Computed values

PBEsol on HSE06 geometries run on HfO2/SiO2 on Si0.75Ge0.25(001) strained to Si, C on Si's site with added H (charge 0; spin moment 1 μB; 3.1 Å into the Si0.75Ge0.25 from the Si0.75Ge0.25/SiO2 interface at the channel's upper face; nearest its centre are C at 0.6 Å, H at 0.6 Å and Si at 2.1 Å) in a stack (remark: atoms' shifts narrowly missed their lab check; one small model of the interface; the alloy is an ordered stand-in) finished: initial-state Si 2p binding-energy shift caused by the defect (mean over 3 atoms 2.1 Å from the defect's centre) = 0.44 eV, initial-state Si 2p binding-energy shift caused by the defect (one atom 2.8 Å from the defect's centre) = -0.18 eV, initial-state Ge 2p binding-energy shift caused by the defect (one atom 3.6 Å from the defect's centre) = 0.03 eV, initial-state Si 2p binding-energy shift caused by the defect (mean over 2 atoms 3.7 Å from the defect's centre) = 0.11 eV, initial-state Ge 2p binding-energy shift caused by the defect (one atom 3.7 Å from the defect's centre) = 0.01 eV, initial-state Ge 2p binding-energy shift caused by the defect (one atom 3.8 Å from the defect's centre) = 0.02 eV